DFT results

dried a-SiO2 with strained, exposed Si atoms and 1.4 free OH groups per nm², O atom (in C3H9HfO3; bonded to C and Hf, and to Si of the surface) of reacted Hf(OMe)4 (split into C3H9HfO3 (on O and Si) and CH3O (on Si)), adsorbed at an areal density of 0.69/nm² by HSE06 ΔSCF on r2SCAN+rVV10 geometries (remark: its lab check passed, but had no case like this; one small patch, and a learned potential made the glass; the surface is metastable, as it has a lower form; other products may be lower) => E_B(O 1s) (adsorbate-free surface E_vac = 0, calibrated to one experimental line) 539.11 eV, O 1s relative binding energy (substrate line set to zero) 0.95 eV